Computed values

We ran vdW-DF-cx+U on MnF3 (C2/c) (spins 90° spiral) (remark: doubtful: it relaxed to a cell whose proportions differ from the given one's by over 8%) and found that its net magnetization is 0.00 μ_B/atom.

When MnPtAu2 (P4/mmm) is calculated with DFT-HSE06 (remark: not the ground state), the net magnetization is 1.23 μ_B/atom.

We ran vdW-DF-cx on MnCo3Fe2Ni2 (P-4m2) (using the MnCo3Pt2Ni2 cell parameters) and found that its net magnetization is 1.85 μ_B/atom.

When Hf2VS6 (R-3) (at 1 GPa) is calculated with rMGGAC, the net magnetization is 0.11 μ_B/atom.

When YCo3Ni2 (P6/mmm) (magnetic ordering: UUD) is calculated with DFT-r2SCAN, the net magnetization is 0.41 μ_B/atom.

We ran optPBE-vdW on pyrochlore Y2V2O7 (at 6 GPa) and found that its net magnetization is 0.18 μ_B/atom.

We ran DFT-PBEsol on RbCrSe2 (R-3m) (up-down-up-down spin configuration) and found that its net magnetization is 0.00 μ_B/atom.

We ran GAM on V3S2Te4 (P3m1) and found that its net magnetization is 0.36 μ_B/atom.

We ran PBEsol+SOC on CoRhAu (P4/nmm) and found that its net magnetization is 0.68 μ_B/atom.

When MgMn2C (R3m) is calculated with DFT-r2SCAN, the net magnetization is 1.20 μ_B/atom.

We ran DFT (LDA) on Mn2FeSi (P4/mmm) and found that its net magnetization is 1.33 μ_B/atom.

We ran DFT-r2SCAN on rhombohedral LaFeO3 (uniaxial [11-20] strain of +2%) (remark: doubtful: the cells may differ in a second way, such as a distortion that only some of them made, so their differences needn't come from the stated change) and found that its net magnetization is 0.99 μ_B/atom. When unstrained LaFeO3 (orthorhombic perovskite, Pnma) is measured, the saturation moment per atom is 0.0088 μB (single crystal, in a saturating field, weak ferromagnetic moment of canted antiferromagnet, bulk).